Computed values

La2FeAlO6 [C2/m] | r2SCAN | maximum site-projected spin moment: 4.103 μ_B
CoMn₂Zn [#216] | M06-SX (remark: not the ground state) | maximum site-projected spin moment: 4.217 μ_B